GGA-PBEsol predicts that CaF2-type CoSi2 (-2% uniaxial strain along [111]) has a density of states within about 0.2 eV of the Fermi level of 0.340 states/eV per atom, a mean Fermi velocity of 7.455 10⁵ m/s, a Drude plasma energy (mean over directions) of 6.457 eV, a Drude plasma energy (in the basal plane) of 6.425 eV, a Drude plasma energy (along c) of 6.522 eV and a resistivity times mean free path, ρλ (mean over directions) of 9.292 10⁻¹⁶ Ω m². Measurements on unstrained CoSi2 (Fm-3m) find a plasma energy of 5.8 eV (optical).